When a cubic LaB6(110) slab (#221) is calculated with r²SCAN, the surface energy σ is 1.97 J m-2.